K2VCl3F (space group Immm)
functional: PBEsol
remark: not the ground state
energy of formation: -1.90 eV per atom

Y2LuScO6(11-20) surface (space group P-6m2), 5.4 Å thick
functional: HSE06
calculated band gap: 3.78 eV

Mg3Zn3S5Se (space group P1)
functional: MACE-MPA-0 (machine-learned potential)
transverse speed of sound in a polycrystal: 2.759 km/s
elastic Debye temperature: 327.2 K

Li3Ba2TaN4(001) surface (space group C2/c), 9.6 Å thick
functional: PBEsol
ionization potential: 2.48 eV

Hf4C2AsTe (space group P-6m2), Ti_Hf (site 1 of 2), 1 of 16 replaced
functional: OFR2
density of states within about 0.4 eV of the Fermi level: 0.332 states/eV per atom

YAuIn(10-10) surface (space group P-62m), 19.8 Å thick
functional: PET-OMAD-S (machine-learned potential)
surface energy: 1.27 J/m²

Sc3RhGa3Si2(10-10) surface (space group P-62m), 22.6 Å thick
functional: r2SCAN
density of states within about 0.2 eV of the Fermi level: 0.319 states/eV per atom

Mg3NbFe8 (space group Cm), Cu substituting for Fe (site 3 of 4), 1 in 24
functional: HSE06
density of states within about 0.4 eV of the Fermi level: 0.435 states/eV per atom
spin polarisation near the Fermi level: -14.50 %
net spin moment of the cell: 58.35 μB
largest spin moment on one atom: 3.151 μB

Nb2CrRuN2(110) surface (space group P4mm), 4.3 Å thick
functional: PBEsol
surface energy: 1.97 J/m²

MgCd2SSe2 (space group Immm), neutral Cd vacancy, 30-atom cell
functional: r2SCAN
mean outward shift of the defect site's first shell of neighbours: 0.075 Å
largest shift of a host atom: 0.246 Å

La6RhSb2 (space group P31m)
functional: PBEsol
density of states within about 0.4 eV of the Fermi level: 1.171 states/eV per atom

La2NSeF (space group C2/m)
functional: HSE06
energy of formation: -2.59 eV per atom